Crystal & Space group & Functional & Average volume per atom [Å3/atom] \\
\hline
Pb$_4$CaS$_5$ & Immm & r²SCAN+rVV10 & 25.6 \\
NbLi$_5$O$_5$ & C2/m & r2SCAN & 9.7 \\
CrHf$_6$As$_2$ & P$\bar{6}$2m & r2SCAN & 19.1 \\
Cu$_5$Pd$_6$Mg & Cmmm & r2SCAN & 13.5 \\
Ni$_9$La$_2$Ba & R$\bar{3}$m & r2SCAN & 15.4 \\
OsRbH$_2$Cl$_8$ & P$\bar{1}$ & r²SCAN+rVV10 & 23.2 \\
PuCuCsS$_3$ & Cmcm & r²SCAN+rVV10 & 25.8 \\
HfZr2Fe2Pd2As4 & Pm & r2SCAN & 17.5 \\
Ni$_6$Zr$_3$As$_5$ & Pmmn & r2SCAN & 14.5 \\
Pu$_2$MnLi$_3$S$_6$ & C2/m & r2SCAN & 19.8 \\
CoFeTiGe & F$\bar{4}$3m & r2SCAN & 12.2 \\
V$_2$PaK$_3$Se$_6$ & C2/m & r²SCAN+rVV10 & 25.4 \\
InZr$_3$Sc$_3$ & P6$_3$/m & r2SCAN & 23.5 \\
LuFe2 & P63/mmc & r2SCAN & 15.8 \\
TlPb2LaBr8 & P2/m & r²SCAN+rVV10 & 37.4 \\
GaCo$_3$V$_2$ & Cmmm & r2SCAN & 12.0 \\
Sr$_5$As$_2$OS & P4/mmm & r²SCAN+rVV10 & 27.9 \\
C$_9$H$_{14}$F$_6$N$_3$P & P$\bar{1}$ & r²SCAN+rVV10 & 8.9 \\
Co$_3$FeB$_4$ & Pm & r2SCAN & 7.7 \\
Y2Ru3Si5 & P4/mnc & r2SCAN & 16.1 \\
CoCdTeO$_6$ & P$\bar{3}$1c & r²SCAN+U & 11.7 \\
Zn$_3$Ag$_2$Ba & C2/m & r2SCAN & 22.2 \\
Hg$_2$SICl & C2/m & r²SCAN+rVV10 & 29.8 \\
K4Cu3(HAsO4)2(AsO4)2 & P21/c & r²SCAN+U & 13.9 \\
Ag4NiTeO6 & P-1 & r²SCAN+U & 13.8 \\
Al$_3$FeLa$_2$ & P6$_3$/mmc & r2SCAN & 21.6 \\
Li$_3$BrCl$_2$ & Fdd2 & r2SCAN & 21.9 \\
Bi$_4$U$_3$ & I$\bar{4}$3d & r²SCAN+rVV10 & 30.3 \\
Ho$_3$Ce$_5$N$_8$ & R$\bar{3}$m & r2SCAN & 15.6 \\
AuAsOSe & P2$_1$ & r2SCAN & 23.4 \\
MnSrKBr$_6$ & P$\bar{3}$1c & r²SCAN+U+rVV10 & 34.1 \\
BaPdAuAl2 & P4/nmm & r2SCAN & 22.1 \\